Computed values

Within DFT-LDA, Ge5 Si1(10$\bar{1}$1) (space group P$\bar{6}$2m, #189) (8.8 Å film with H-terminated surfaces) (remark: doubtful: it includes the strain energy of another functional's geometry) is found to have a surface energy referenced to the bulk and molecular H$_2$ of 0.239 J/m². Within AM05, Cs2Ag2CrTe4 (space group C2/m) (remark: doubtful: it includes the strain energy of another functional's geometry) is found to have an E$_f$ of -0.40 eV per atom. Ti2W (space group I4/mmm) was studied in r2SCAN+rVV10+SOC, where its DOS within ~0.4 eV of E$_F$ equals 1.454 states/eV per atom. Within r2SCAN+SOC, a neutral vacant S site (next to 1 Mo and 2 W) in Mo1 S8 Ti1 W2 (space group Pmm2, #25) (calculated in a cell of 24 atoms) is found to have a DOS within ~0.4 eV of E$_F$ of 0.304 states/eV per atom.